Computed values

## Ti_2 cluster on Si(100)-(2×1) with H on both dimer atoms, one apiece, lowest-energy configuration found, surface reaction allowed
HSE06+D3(BJ)//r2SCAN+rVV10 results
remark: the same calculation in r2SCAN+rVV10 missed its lab check; an atom lies within the surface; it reacts with the surface, and a lower structure may well be missing
binding energy per atom relative to isolated adatoms (positive = bound): 0.36 eV

## cluster of 4 Ni atoms on the bare RuO2(110) surface, lowest-energy isomer identified, without surface reaction
r2SCAN+rVV10 results
remark: this method missed its lab check; the slab's magnetism may be an artefact
binding energy per atom relative to isolated adatoms (positive = bound): 0.59 eV
E_f/atom, referenced to the bulk metal: 0.89 eV
energy released per atom on forming the adsorbed cluster from free gas-phase atoms (positive if exothermic): 3.96 eV

## a 3-atom Al cluster on bare CoSi2(111), ending in a Si-Co-Si trilayer, lowest form found, unreacted with the surface
RPBE results
remark: the same calculation in r2SCAN+rVV10 missed its lab check
binding energy per atom relative to isolated adatoms (positive = bound): -0.42 eV
energy to remove one atom from the cluster as an isolated adatom: -0.11 eV
E_f/atom, referenced to the bulk metal: -0.23 eV
energy released per atom on forming the adsorbed cluster from free gas-phase atoms (positive if exothermic): 3.39 eV

## 4-atom Zn cluster on the unpassivated (001) surface of β-Mo2N-type tetragonal W2N, lowest-energy isomer identified, without surface reaction
PBEsol results
remark: the same calculation in r2SCAN+rVV10 missed its lab check; the surface is metastable, as it has a lower form
binding energy per atom relative to isolated adatoms (positive = bound): 0.02 eV
energy to remove one atom from the cluster as an isolated adatom: 0.31 eV
E_f/atom, referenced to the bulk metal: -0.45 eV
energy released per atom on forming the adsorbed cluster from free gas-phase atoms (positive if exothermic): 2.03 eV
E_2 + E_2 − EN (adsorbed clusters, N the total number of atoms): 1.24 eV

## cluster of 5 Fe atoms on freestanding single-layer MoS2 with one S vacancy per 16 top-layer S sites, lowest-energy isomer identified, without surface reaction
PBEsol results
remark: the same calculation in r2SCAN+rVV10 missed its lab check; each separated part has a vacancy of its own
binding energy per atom relative to isolated adatoms (positive = bound): -0.02 eV

## Re_4 on monolayer h-BN, lowest-energy isomer identified, without surface reaction
HSE06+D3(BJ)//r2SCAN+rVV10 results
remark: the same calculation in r2SCAN+rVV10 missed its lab check; the flat form isn't level
binding energy per atom relative to isolated adatoms (positive = bound): 2.47 eV
energy released per atom on forming the adsorbed cluster from free gas-phase atoms (positive if exothermic): 2.82 eV
E_2 + E_2 − EN (adsorbed clusters, N the total number of atoms): 4.64 eV

## Fe_2 cluster on the clean wurtzite ZnO(10-10) surface, lowest-energy isomer identified, without surface reaction
r2SCAN+rVV10 results
remark: this method missed its lab check; rests on an intact structure that is metastable against reacting with the surface
binding energy per atom relative to isolated adatoms (positive = bound): 0.27 eV
energy to remove one atom from the cluster as an isolated adatom: 0.54 eV
E_f/atom, referenced to the bulk metal: 1.99 eV
energy released per atom on forming the adsorbed cluster from free gas-phase atoms (positive if exothermic): 2.90 eV

## supported Re_2 cluster on W(110) with a half-monolayer (2×1) adlayer of O in 3-fold hollows, lowest-energy configuration found, surface reaction allowed
PBEsol results
remark: the same calculation in r2SCAN+rVV10 missed its lab check; it reacts with the surface, and a lower structure may well be missing
binding energy per atom relative to isolated adatoms (positive = bound): 1.03 eV
E_f/atom, referenced to the bulk metal: 2.05 eV
energy released per atom on forming the adsorbed cluster from free gas-phase atoms (positive if exothermic): 6.74 eV